Calculations on a neutral O interstitial in KCu2TaSe4 (space group Pm) (32-atom cell, from the pure elements) with r2SCAN+rVV10 yield an energy of formation of -1.17 eV. With AM05, we obtain for a neutral antimony-site vacancy (4-fold site) in Pt<sub>4</sub>Zr<sub>2</sub>HfSb<sub>4</sub> (space group I-42m) (33-atom supercell, referenced to the pure elements) (remark: doubtful: it includes the strain energy of another functional's geometry) an energy of formation of 4.33 eV. Calculations on a neutral antimony-on-indium antisite (site 2 of 3) in AlIn<sub>3</sub>As<sub>2</sub>Sb<sub>2</sub> (space group P1) (32-atom supercell, referenced to the pure elements) with DFT-PBEsol (remark: doubtful) yield an energy of formation of 1.37 eV. Calculations on a neutral tungsten-site vacancy (site 1 of 2) in W<sub>3</sub>TaS<sub>8</sub> (space group Imm2) (24-atom supercell, referenced to the pure elements) with HSE06+D3(BJ) (remark: doubtful: it includes the strain energy of another functional's geometry) yield an energy of formation of 6.95 eV. With r2SCAN+D3(BJ), we obtain for a neutral aluminum-site vacancy in AlGa<sub>3</sub>Se<sub>4</sub> (space group P6<sub>3</sub>mc) (48-atom supercell, referenced to the pure elements) an energy of formation of 3.40 eV. Calculations on a neutral zinc-on-tellurium antisite (next to 1 Be and 3 Zn) in ZnBeTe<sub>2</sub> (space group P3m1) (36-atom supercell, referenced to the pure elements) with DFT (LDA) (remark: doubtful: it includes the strain energy of another functional's geometry) yield an energy of formation of 3.58 eV. Calculations on a neutral palladium-on-selenium antisite (3-fold site) in a sheet of Pd<sub>2</sub>Se<sub>3</sub> (20-atom supercell, Pd-rich conditions) with hybrid DFT (HSE06) (remark: doubtful: it includes the strain energy of another functional's geometry) yield an energy of formation of 1.06 eV. With r2SCAN+rVV10, we obtain for a neutral cobalt-on-nickel antisite (site 1 of 4) in Al<sub>7</sub>Ni<sub>4</sub>Co<sub>3</sub> (space group Pm) (28-atom supercell, referenced to the pure elements) (remark: doubtful: the cells may be in different spin or electronic states, so their differences needn't come from the stated change) an energy of formation of -0.29 eV.